Simulation summary

r2SCAN predicts that a (11-1)-oriented surface of Rb2GeSe3 (C2/m, monoclinic) (remark: on (11−1), C next to Ge, H to Se) has a r2SCAN CH4* dissociation barrier of 2.83 eV, an energy barrier for dissociating gaseous CH4 on the surface (r²SCAN) of 2.723 eV, a final-state energy for CH4 dissociation onto adjacent sites (r2SCAN) of 1.27 eV and an energy of the CH4 dissociation transition state with the r2SCAN functional of 2.72 eV.
r2SCAN gives a (001)-oriented surface of Pd5AuBi2 (Pmma, orthorhombic) (remark: on the Pd side of (001), next to Pd) a r2SCAN CH4* dissociation barrier of 0.94 eV, an energy barrier for dissociating gaseous CH4 on the surface (r²SCAN) of 0.836 eV, a final-state energy for CH4 dissociation onto adjacent sites (r2SCAN) of 0.51 eV and an energy of the CH4 dissociation transition state with the r2SCAN functional of 0.84 eV.
r2SCAN predicts that a (111)-oriented surface of SnSi23 (Pm-3n, cubic) (remark: on the Si side of (111), next to Si) has a r2SCAN CH4* dissociation barrier of 1.05 eV, an energy barrier for dissociating gaseous CH4 on the surface (r²SCAN) of 0.981 eV, a final-state energy for CH4 dissociation onto adjacent sites (r2SCAN) of -1.06 eV and an energy of the CH4 dissociation transition state with the r2SCAN functional of 0.98 eV.
r2SCAN gives a (10-11)-oriented surface of Ca2Zn17 (R-3m, rhombohedral) (remark: on (10−11), next to Ca and Zn) a r2SCAN CH4* dissociation barrier of 1.94 eV, an energy barrier for dissociating gaseous CH4 on the surface (r²SCAN) of 1.721 eV, a final-state energy for CH4 dissociation onto adjacent sites (r2SCAN) of 0.55 eV and an energy of the CH4 dissociation transition state with the r2SCAN functional of 1.72 eV.
r2SCAN gives a (001)-oriented surface of Er2Rh2Al (Immm, orthorhombic) (remark: on (001), C next to Er, H to Er and Rh) a r2SCAN CH4* dissociation barrier of 1.04 eV, an energy barrier for dissociating gaseous CH4 on the surface (r²SCAN) of 0.915 eV, a final-state energy for CH4 dissociation onto adjacent sites (r2SCAN) of 0.03 eV and an energy of the CH4 dissociation transition state with the r2SCAN functional of 0.92 eV.
r2SCAN gives a (010)-oriented surface of Sc7Si2Te2 (Imm2, orthorhombic) (remark: on the Sc side of (010), next to Sc) a r2SCAN CH4* dissociation barrier of 0.53 eV, an energy barrier for dissociating gaseous CH4 on the surface (r²SCAN) of 0.36 eV, a final-state energy for CH4 dissociation onto adjacent sites (r2SCAN) of -1.47 eV and an energy of the CH4 dissociation transition state with the r2SCAN functional of 0.36 eV.